DFT results

With harmonic transition-state theory on rev-vdW-DF2, we obtain for the reaction Ni(tmeda)Cl2* → Ni(tmeda)Cl* + Cl* on Ni/Si-terminated NiSi(111) precovered with 3.9 I per nm² (1.54 nm² cell, tmeda: tetramethylethylenediamine) (remark: this method missed its lab check on clean surfaces' barriers; may be too fast, as any rise to the separated fragments isn't counted) a log10 of the forward rate constant in s⁻¹ at 200 °C of 8.5, a log10 of the forward rate constant in s⁻¹ at 300 °C of 9.2 and a log10 of the forward rate constant in s⁻¹ at 400 °C of 9.7.

With harmonic transition-state theory on rev-vdW-DF2, we obtain for the reaction CHCHCCH* → CHCCH* + CH* on Mo/Si-terminated tetragonal MoSi2(110) (remark: this method missed its lab check on barriers) a log10 of the forward rate constant in s⁻¹ at 200 °C of -1.5, a log10 of the forward rate constant in s⁻¹ at 300 °C of 1.2, a log10 of the forward rate constant in s⁻¹ at 400 °C of 3.1 and a log10 of the backward rate constant in site⁻¹ s⁻¹ at 300 °C and unit coverages of -2.9.

Calculations on the reaction W(CH3)* → W* + CH3* on Si-terminated tetragonal WSi2(112) precovered with 4.8 CH per nm² (1.24 nm² cell) with harmonic transition-state theory on r2SCAN+rVV10//rev-vdW-DF2 (remark: the same calculation in rev-vdW-DF2 missed its lab check on clean surfaces' barriers; the surface itself rearranges; only an estimate, as no saddle converged) yield a log10 of the forward rate constant in s⁻¹ at 200 °C of -5.2, a log10 of the forward rate constant in s⁻¹ at 300 °C of -2.2 and a log10 of the forward rate constant in s⁻¹ at 400 °C of -0.2.

With harmonic transition-state theory on RPBE//rev-vdW-DF2, we obtain for the reaction cyclo[CH(O)CHCH2CH2CHCH]* → chd* + O* on Rh(100) (chd: 1,3-cyclohexadiene) a log10 of the forward rate constant in s⁻¹ at 200 °C of 4.5, a log10 of the forward rate constant in s⁻¹ at 300 °C of 6.0, a log10 of the forward rate constant in s⁻¹ at 400 °C of 7.2 and a log10 of the backward rate constant in site⁻¹ s⁻¹ at 300 °C and unit coverages of -0.7.

With harmonic transition-state theory on optB88-vdW//rev-vdW-DF2, we obtain for the surface reaction Al(CH3)3(ads) + RuF5(ads) → Al(CH3)3F(ads) + RuF4(ads) on Ru(0001) (remark: the same calculation in rev-vdW-DF2 missed its lab check on barriers; a lower path, on which other bonds change too, may exist; the barrier may be far too high, as the top wasn't joined to the reactant; no saddle, as the path falls straight to the products; further bonds break past the saddle) a log10(k_f/s⁻¹) at 200 °C, per site at unit coverages of 8.7, a log10(k_f/s⁻¹) at 300 °C, per site at unit coverages of 9.4 and a log10(k_f/s⁻¹) at 400 °C, per site at unit coverages of 9.9.

With harmonic transition-state theory on RPBE//rev-vdW-DF2, we obtain for NbF5* + Si* → NbF4* + SiF* on Si-terminated NbSi2(10-12) with a Si precoverage of 13.7 per nm² (1.53 nm² cell) (remark: a ligand has nearly left the adsorbed molecule; the surface itself rearranges; the layer has a lower arrangement that the search missed; may be too fast, as any rise to the separated fragments isn't counted) a log10(k_f/s⁻¹) at 200 °C, per site at unit coverages of 6.5, a log10(k_f/s⁻¹) at 300 °C, per site at unit coverages of 7.7 and a log10(k_f/s⁻¹) at 400 °C, per site at unit coverages of 8.5.

With harmonic transition-state theory on rev-vdW-DF2, we obtain for the reaction Al(CH3)2Cl* → Al(CH3)2* + Cl* on Al-terminated RuAl(100) precovered with 1.9 PF3 per nm² (1.07 nm² cell) (remark: this method missed its lab check on clean surfaces' barriers; an adsorbed state may be short-lived; may be too fast, as any rise to the separated fragments isn't counted) a log10 of the forward rate constant in s⁻¹ at 200 °C of 8.4, a log10 of the forward rate constant in s⁻¹ at 300 °C of 9.2 and a log10 of the forward rate constant in s⁻¹ at 400 °C of 9.8.

With harmonic transition-state theory on RPBE//rev-vdW-DF2, we obtain for the Ta(CH3)3Cl2* → Ta(CH3)2Cl2* + CH3* step on Al-terminated Al3Ta(110) already holding 7.2 CH3* per nm² (1.4 nm² cell) (remark: the layer has a lower arrangement that the search missed; the barrier may be too high, as the path starts above the reactants' lowest state; the layer rearranges into a higher form than its reference, and a lower one may exist; a lower path may have been missed; only an estimate, as no saddle converged; may be too fast, as any rise to the separated fragments isn't counted; DFT didn't follow the whole path; the reactant is unbound in this method, so this means little) a log10 of the forward rate constant in s⁻¹ at 200 °C of -5.7, a log10 of the forward rate constant in s⁻¹ at 300 °C of -2.5 and a log10 of the forward rate constant in s⁻¹ at 400 °C of -0.2.

Calculations on the reaction CH3CH(CH3)NCCH3* → CH3CH(CH2)NCCH3* + H* on Co/Si-terminated CoSi2(110) with harmonic transition-state theory on optB88-vdW//rev-vdW-DF2 (remark: the same calculation in rev-vdW-DF2 missed its lab check on barriers) yield a log10 of the forward rate constant in s⁻¹ at 200 °C of 3.7, a log10 of the forward rate constant in s⁻¹ at 300 °C of 5.3, a log10 of the forward rate constant in s⁻¹ at 400 °C of 6.4 and a log10 of the backward rate constant in site⁻¹ s⁻¹ at 300 °C and unit coverages of 8.0.

Calculations on BH3* → BH2* + H* on Mo(110) precovered with 10.7 O/nm² (1.12 nm² cell) with harmonic transition-state theory on RPBE//rev-vdW-DF2 (remark: the layer rearranges into a higher form than its reference, and a lower one may exist; the layer has a lower arrangement that the search missed) yield a log10 of the forward rate constant in s⁻¹ at 200 °C of 11.8, a log10 of the forward rate constant in s⁻¹ at 300 °C of 12.1 and a log10 of the forward rate constant in s⁻¹ at 400 °C of 12.2.

Calculations on the reaction Cu(Me-amd)* → Cu(CH3NC(CH3)NCH2)* + H* on Al-terminated θ-CuAl2(001) precovered with 15.7 Al per nm² (1.46 nm² cell, Me-amd: N,N'-dimethylacetamidinate) with harmonic transition-state theory on RPBE//rev-vdW-DF2 (remark: the surface itself rearranges; an adsorbed state may be short-lived; no saddle was found on the path; may be too fast, as any rise to the separated fragments isn't counted) yield a log10 of the forward rate constant in s⁻¹ at 200 °C of -2.0, a log10 of the forward rate constant in s⁻¹ at 300 °C of 0.7 and a log10 of the forward rate constant in s⁻¹ at 400 °C of 2.7.

With harmonic transition-state theory on RPBE//rev-vdW-DF2, we obtain for Ir(cyclo[CCH2CH2CHCHCH2CH2CH])* → Ir* + cyclo[CCH2CH2CHCHCH2CH2CH]* on Ir(111) with 3.9 N/nm² preadsorbed (1.03 nm² cell) (remark: a lower path may have been missed; DFT didn't follow the whole path; the saddle is mainly another motion than the bond's breaking) a log10 of the forward rate constant in s⁻¹ at 200 °C of -21.2, a log10 of the forward rate constant in s⁻¹ at 300 °C of -15.2 and a log10 of the forward rate constant in s⁻¹ at 400 °C of -10.9.